Calculated properties

r2SCAN+rVV10//rev-vdW-DF2 run on loss of one I atom from adsorbed RhI₂ to the Rh(111) surface, leaving RhI* and I* (remark: this method puts whole depositions too far uphill; the slab's lower magnetic state isn't used) finished: energy change of the surface reaction, each species adsorbed on its own = 0.29 eV
HISS run on oxygen vacancy in amorphous In–Ga–Zn–O (In:Ga:Zn = 5:1:3), 168-atom model no. 6, E_F = E_CBM, chemical potential from ½O₂ (remark: a learned potential made the glass; not checked against measurements) finished: sum of the lowest formation energy and the long-range migration barrier, charge +2 = 3.63 eV